First-principles data

[SCAN] BaNaBiS3 (barium sodium bismuth sulfide) (P21/m) (remark: doubtful: it includes the strain energy of another functional's geometry): energy of formation = -1.24 eV per atom